bare amorphous InGaZnO4, Ga atom (in C2H6Ga; bonded to 2 C, and to 2 O of the surface) of reacted GaMe3 (split into C2H6Ga (on O) and CH3 (on Ga)), coverage 0.86 per nm² by HSE06 ΔSCF on r2SCAN+rVV10 geometries (remark: not checked against measurements; one small patch, and a learned potential made the glass; other products may be lower) -> Ga 2p3/2 BE shift vs. Ga with 3 C neighbors in gaseous Me3Ga -0.06 eV
Mo3Al [Pm-3n, no. 223], F interstitial (F(i)) by r²SCAN -> ΔV_rel, 216-site supercell 12.5 Å³, shortest defect–Al distance 1.75 Å, Bader charge of the F defect atom -0.93 e
bare Cu2O film surface, (111) orientation, reaction HfCl4 → HfCl3* + Cl* (dissociative adsorption), 1.24 nm² cell by r2SCAN+rVV10 (remark: the reference surface relaxed to a lower form) -> zero-point energy correction to the activation energy from the adsorbed state -0.01 eV, zero-point correction to ETS, with the separated reactants as the zero of energy -0.02 eV, change in the pre-reaction adsorption energy on including ZPE 0.00 eV, zero-point vibrational energy (ZPVE) correction to the reaction energy of the product relative to the separated reactants -0.01 eV
amorphous 3:2:1 indium-gallium-zinc oxide, O atom (bonded to 1 In, 1 Ga and 1 Zn; 3.77 Å from the defect) at an O vacancy holding one H (charge +1; as H on metal; the missing O was bonded to 2 In and 1 Zn; nearest metals In at 1.9 Å, Zn at 2.3 Å, In at 2.6 Å, Ga at 2.9 Å and Ga at 3.3 Å) by LAK on r2SCAN geometries (remark: such values missed their lab check; a learned potential made the glass; includes a lasting rearrangement of the glass) -> oxygen-17 quadrupolar coupling C_Q -3.32 MHz
Langmuir–Hinshelwood step cyclo[C(CHC)CHCHCHCHCH](a) + O(a) → cyclo[C(CHC)CHCCHCHCH](a) + OH(a) over Ru(10-11) by rev-vdW-DF2 (remark: this method missed its lab check; close to its periodic image, so may depend on the cell's size) -> reaction barrier referenced to the separately adsorbed reactants 1.87 eV
Si substituting for Sc at the coincidence interface of Al3Sc(111) with two sheets of graphene, one solute atom per 0.87 nm², matched at 3:16 surface cells, rotated by 30°, graphene strained by 1.8% and 1.8% by RPBE+D4 (remark: not checked against measurements; an idealized interface, with no sites tried inside the graphene; the solute relaxes over 1 Å off that site) -> E_seg,min (from a substitutional site in bulk Al3Sc, negative if bound) -0.41 eV
thermal-mode ALD of TaSi2, step 1 TaCl5, step 2 SiH3CH3, on the Si-terminated TaSi2(10-12) growth surface, doses: 10 Pa for 2 s then 100 Pa for 10 s, with 5 s purges by a mean-field microkinetic model on optB88-vdW//rev-vdW-DF2 (worse than guessing on published processes) (remark: this model missed its lab check; some by-products' volatility is assumed; saturation is unsure, as dense layers rebuild the surface; no growth of TaSi2, with solid C favoured; that may be false, as this functional puts deposition too far uphill; not yet steady) -> net areal density of Si atoms added per cycle at 200 °C 0.021 atoms/nm², net areal density of Ta atoms added per cycle at 200 °C 0.00 atoms/nm²
aqueous conversion of [TeO2F(OH)3]²⁻ (octahedral, singlet) to [TeO3F(OH)]²⁻ (trigonal bipyramidal, singlet), balanced by liquid water by ωB97M-V/SMD//B3LYP-D4 with no outer waters (remark: not checked against measurements) -> standard free energy change ΔG° at 25 °C 1.4 kJ/mol
the gas-phase reaction [LiCl]2 → 2 LiCl by r2SCAN-D4//PBE0-D3(BJ) -> enthalpy change of dissociation at 298 K 209.0 kJ/mol
a-In2O3, O atom (bonded to 4 In; 3.32 Å from the defect) at an O vacancy holding one H (charge +1; as H on metal; the missing O was bonded to 3 In; nearest metals In at 1.9 Å, In at 2.3 Å, In at 2.4 Å, In at 3.4 Å and In at 4.0 Å) by HSE06 on r2SCAN geometries (remark: such values missed their lab check; a learned potential made the glass) -> oxygen-17 quadrupolar coupling C_Q 2.92 MHz
c-boron arsenide, Cr interstitial (Cr(i)), neutral, 1e20 defects/cm³ by HSE06 (partly with r2SCAN force constants) + T-matrix and Boltzmann transport (remark: the same calculation in r2SCAN missed its lab check; from a small supercell, whose images affect the defect strongly) -> lattice thermal conductivity κL at 300 K for a boundary mean free path of 20 nm 15.5 W/m-K, lattice thermal conductivity κL at 300 K for a boundary mean free path of 100 nm 33.8 W/m-K, lattice thermal conductivity κL at 300 K for a boundary mean free path of 1000 nm 61.5 W/m-K
gaseous FeH(CO), name: carbonylhydridoiron by ωB97M-V//ωB97X-D3(BJ) (remark: not checked against measurements) -> vertical ionization potential 8.49 eV, adiabatic IE 7.65 eV
gaseous AsH(OH)⁺, singlet, cation of: hydrido(hydroxo)arsenic by ωB97X-D3(BJ) -> centre-to-ligand As–H distance 1.523 Å, As–O interatomic distance 1.695 Å, θ_H-As-O 92 °
RuAl [Pm-3m], in uniaxial strain normal to (111), lateral lattice held by r²SCAN (remark: run without spin, though a magnetic state lies lower at the highest stress; past the first instability in r2SCAN) -> minimum eigenvalue of the acoustic tensor at 18% tensile strain 12.7 GPa
substrate-free ZrO2 film 8 cation layers thick, cut parallel to the (001) plane of the tetragonal P42/nmc crystal, indexed on a 3.6 × 3.6 × 5.2 Å cell, bare by HSE06 on r2SCAN+rVV10 geometries (remark: not checked against measurements; the k-mesh can miss a band edge) -> ionization energy averaged over both surfaces 8.33 eV, mean electron affinity of the two faces 3.32 eV, calculated VBM–CBM gap (counting any surface states) 5.01 eV
one added water molecule (whole or as two hydroxyls) in amorphous In-Ga-Zn oxide (In:Ga:Zn = 5:1:6), at a site beside a void where it rests at charge 0 as a whole molecule, with O bonded to Zn at 2.05 Å, Zn at 2.29 Å, Fermi level at the conduction band minimum, against water vapour by r²SCAN (remark: a learned potential made the glass; not checked against measurements, and a related check on crystals missed; without dispersion; one site in one model) -> energy required to form the defect in charge state 0 -1.38 eV
amorphous 2:3:1 indium-gallium-zinc oxide, O atom (bonded to 2 Ga and 1 Zn; 2.83 Å from the defect) at interstitial H (charge -1; as H on metal; nearest metals Ga at 1.6 Å, Zn at 1.7 Å, Ga at 2.5 Å, Ga at 3.0 Å and In at 3.0 Å) by r²SCAN (remark: such values missed their lab check; a learned potential made the glass; usually not the lowest form at this charge; includes a lasting rearrangement of the glass) -> oxygen-17 quadrupolar coupling C_Q 6.24 MHz, EFG asymmetry parameter η 0.30
ethylcyclopentadienyl (EtCp) adlayer on Rh(111), 1.57 nm² cell by r2SCAN+rVV10//rev-vdW-DF2 (remark: not checked against measurements; the slab's lower magnetic state isn't used) -> average formation energy per adsorbate with respect to CH4 and H2 gases, 0.6 adsorbates/nm² 5.05 eV, average formation energy per adsorbate with respect to CH4 and H2 gases, 1.3 adsorbates/nm² 5.13 eV, average formation energy per adsorbate with respect to CH4 and H2 gases, 1.9 adsorbates/nm² 5.19 eV, average formation energy per adsorbate with respect to CH4 and H2 gases, 2.5 adsorbates/nm² 5.30 eV, average formation energy per adsorbate with respect to CH4 and H2 gases, 3.2 adsorbates/nm² 5.97 eV
the gas-phase abstraction RuOF4 + CH3 → RuOF3 + CH3F by PW6B95-D3(BJ)//ωB97X-D3(BJ) (remark: the same calculation in ωB97M-V missed its lab check on transition metals' reaction enthalpies) -> ΔH_rxn at 298 K -189.9 kJ/mol
reaction Mo((CH3)3CN)2Cl2* + Si* → Mo((CH3)3CN)2Cl* + SiCl* on Mo(110) by rev-vdW-DF2 (remark: this method puts whole depositions too far uphill) -> reaction energy for separately adsorbed reactants and products 0.70 eV
O vacancy near the amorphous ZrO2/amorphous Al2O3 interface, 4.2 Å into the amorphous Al2O3 from interface 2, at a site bonded to 3 Al by HSE06 (remark: one site in one model; this method missed its lab check) -> isotropic 27Al hyperfine parameter at the most spin-polarized atom in charge state +1 351.4 MHz
WOCl3 + HCl abstraction channel of the gas-phase H + WOCl4 reaction by CCSD(T)//ωB97X-D3(BJ) (remark: the same calculation in ωB97M-V missed its lab check on activation energies; strong spin-orbit coupling is left out; its basis overbinds saddles with such heavy atoms, so the barrier is probably too low) -> doublet TS enthalpy relative to isolated reactants (T = 298 K) 9.5 kJ/mol
previously adsorbate-free (10-10) face of GaN loaded with 3.0 HF per square nanometer, removal of one surface atom as NH3(g), 0.99 nm² cell by RPBE//r2SCAN+rVV10 (remark: not checked against measurements; an upper bound) -> lowest removal energy found among the sites, with any ligands supplied by the surface 4.75 eV
PhSH adsorbed on TiN(111), with a full layer of NH in the places of the next N, coverage 1.08 per nm², intact by r2SCAN+rVV10 (remark: an idealized termination) -> shortest nonbonded H···H distance between adsorbate and surface 1.96 Å, largest Δd(S-C) on adsorption 0.021 Å, largest Δd(S-H) on adsorption 0.014 Å
one antimony atom on free-standing monolayer 1H-TaS2 with one tantalum vacancy, at the transition state for passing through by rev-vdW-DF2 -> distance from the sheet's mid-plane 1.50 Å, net Bader charge of Sb 1.16 e, m_Hirshfeld(Sb) 0.00 μB, total magnetisation 0 μB, shortest Sb-S distance 2.48 Å, E_def(sheet) 1.71 eV
monoclinic HfO2 [P21/c], Ti on Hf's site next to a vacancy of O, charge +1, spin 1/2, on the O site with 3 Hf at a mean 2.08 Å, about C1 symmetry, nucleus: Ti with 6 O at 1.96 to 2.28 Å, part of the defect and with the most spin by DD-PBE0 on HSE06 geometries -> site spin magnetisation (Voronoi-cell integration) 0.868 electrons
interfacial Si dangling bond with two Si and one O neighbours at SiO2 on Si0.75Ge0.25(001) coherently strained to Si, 0.7 Å into the Si0.75Ge0.25 from interface 2, total charge 0, reaction: Si-H + H′2 → Si-H′ + HH′ by r2SCAN+rVV10 + transition-state theory with a kT/h prefactor (remark: one path at one site in one model; the products have a lower arrangement; the same calculation in HSE06 missed its lab check) -> log10 of the reverse-reaction rate per second with zero-point vibrational energy correction, 125 °C -3.2, log10 of the reverse-reaction rate per second with zero-point vibrational energy correction, 400 °C 3.6
amorphous 2:1:1 indium-gallium-zinc oxide, O atom (neighbours Ga at 1.92 Å (which has 6 O), In at 2.01 Å (5 O), In at 2.06 Å (4 O); 3.33 Å from the defect) at an O vacancy holding one H (charge -1; as H on metal; the missing O was bonded to 3 In and 1 Zn; nearest metals Zn at 1.9 Å, In at 2.2 Å, In at 2.2 Å, In at 2.8 Å and Zn at 3.5 Å) by r2SCAN ΔSCF (remark: not checked against measurements; a learned potential made the glass; it may ionize in a larger cell; metals trap two of the electrons, and in HSE06 such forms are almost never as stable as charge +1; without the cell's charged background, about 0.2 eV higher per unit of positive charge) -> O 1s core-level shift (CLS) from the mean O binding energy in the pristine film -0.10 eV
wurtzite zinc oxide, defect pair of a vacant Zn site and the H interstitial (Va(Zn)–H(i)), charge +1, spin 1, about Cs symmetry, nucleus: Zn with 4 O at 1.94 to 2.01 Å, 2.01 Å from the atom with the most spin, mean of 2 alike, the lower in isotropic coupling's size of 2 such by HSE06 (remark: the isotropic part lacks core polarization) -> smallest-magnitude principal value of the ⁶⁷Zn hyperfine tensor -8.18 MHz, ⁶⁷Zn HFC tensor eigenvalue of intermediate magnitude -8.96 MHz, ⁶⁷Zn HFC tensor eigenvalue of greatest magnitude -11.3 MHz
gas-phase dissociation MoCl5(OMe2) → MoCl4(OMe2) + Cl by B2GP-PLYP-D3(BJ)//ωB97X-D3(BJ) (remark: not checked against measurements) -> bond dissociation energy D_0 1.95 eV
amorphous In-Ga oxide (In:Ga = 1:2), Ga atom (bonded to 5 O; 3.11 Å from the defect) at interstitial H (charge -1; as H on metal; nearest metals Ga at 1.5 Å, In at 3.0 Å, In at 3.0 Å, Ga at 3.1 Å and Ga at 3.2 Å) by HSE06 on r2SCAN geometries (remark: such values missed their lab check; a learned potential made the glass; usually not the lowest form at this charge) -> ⁷¹Ga C_Q 18.3 MHz
reaction NiCl* → Ni* + Cl* on Al/Ni-terminated NiAl(110) precovered with 6.4 CH per nm², 0.94 nm² cell by harmonic transition-state theory on r2SCAN+rVV10//rev-vdW-DF2 (remark: the same calculation in rev-vdW-DF2 missed its lab check on clean surfaces' barriers; the surface itself rearranges; the layer rearranges into a lower form than its reference; the layer has a lower arrangement that the search missed; counts from the reactant's rearranged layer) -> log10 kf(200 °C) in s⁻¹ 9.3, log10 kf(300 °C) in s⁻¹ 9.8, log10 kf(400 °C) in s⁻¹ 10.2